Calculated properties

Mn adatom on free-standing graphene with a hexavacancy (one six-membered ring missing) whose 6 rim atoms are replaced by N; r²SCAN+rVV10 (remark: not checked against measurements; the atom falls into the opening, which then holds it; leaving the opening costs more); Eb for penetration through the sheet, from the landing site: 0.00 eV
amorphous SiO₂ layer between (001)-oriented TaN electrodes with an additional 4.0 oxygen atoms per square nanometre, Si atom (bonded to 4 O at 1.60 to 1.63 Å; 5.4 Å into the amorphous SiO2 from the electrode's outer plane) in a stack; r²SCAN ΔSCF (remark: atoms' shifts narrowly missed their lab check; one small model of the interface; the oxide's binding energies are probably too high); Si 2p CEBE (zero at EF, scale calibrated to one measured line): 103.49 eV
aqueous cleavage of the Si-C bond of Si(OH)3-CH2Cl (a cluster model of a low-k film, as made or after a plasma) by OH⁻, 1 M etchant, 3 more waters treated explicitly, associative channel; ωB97M-V/SMD//B3LYP-D4 (remark: this method missed its lab check); ΔEel(separated reactants → reactant complex): -86.7 kJ/mol; ΔEel(separated reactants → TS1, Si–O formation + H transfer): -35.9 kJ/mol; ΔE_elec of the intermediate (adduct) vs. separated reactants: -72.0 kJ/mol; ΔE(TS2, Si–C cleavage + H transfer) vs. separated reactants: 4.3 kJ/mol; electronic energy of the post-reaction complex with respect to the separated reactants: -173.0 kJ/mol
single Li atom on freestanding 1H-MoSe₂ monolayer with two adjacent Se column vacancies (four Se atoms missing), relaxed adsorption geometry; r²SCAN+rVV10 (remark: this method missed its lab check); out-of-plane distance from the center plane of the sheet: 2.34 Å